DFT results

hexagonal AlC2InTi4 (P-6m2, No. 187), In_i (q = 0), supercell size: 32 atoms
functional: RPBE
density of states N(E) averaged over approximately EF ± 0.4 eV: 0.382 states/eV per atom